Crystal & Case & Method & Remark & log₁₀ of uptake rate on Cu(111) over hydroxylated Si$_3$N$_4$ (lower limit, 150 °C) & log₁₀ of uptake rate on Cu(111) over hydroxylated Si$_3$N$_4$ (lower limit, 250 °C) & log₁₀ of uptake rate on Cu(111) over hydroxylated Si$_3$N$_4$ (lower limit, 350 °C) & log₁₀ of uptake rate on Cu(111) over hydroxylated Si$_3$N$_4$ (upper limit, 150 °C) & log₁₀ of uptake rate on Cu(111) over hydroxylated Si$_3$N$_4$ (upper limit, 250 °C) & log₁₀ of uptake rate on Cu(111) over hydroxylated Si$_3$N$_4$ (upper limit, 350 °C) \\
\hline
bare Cu(111) surface versus the β-Si$_3$N$_4$(0001) surface with 6.0 OH per nm² and 6.0 NH per nm² & initial uptake of HfCl4 after the inhibitor pyridine (100 Pa; a layer with a one-molecule gap in each cell wherever it stays), precursor pressure of 10 Pa & transition-state theory on rev-vdW-DF2//r2SCAN+rVV10 (no better than guessing on published processes) & this method missed its lab check on sticking probabilities; first steps on ideal surfaces, not a film's selectivity; the limits are for a further step that takes 1 s or no time; the slab has a lower form; this approach missed its lab check on selectivity; uptake on Cu(111) is rough; uptake on hydroxylated Si3N4 may be too low & -8.8 & -1.8 & -3.3 & 9.2 & 8.4 & 7.7 \\